Simulation summary

formula; case; method; remark; ΔV_m (> 0 if the migration barrier rises under compression) [Å3]
4H-silicon carbide; Fe_{i} migration, path: the lowest for long-range travel within one plane, charge +2; PBEsol; "a change of spin could lower the barrier; a rival form or path lies close; not checked against measurements"; 9.4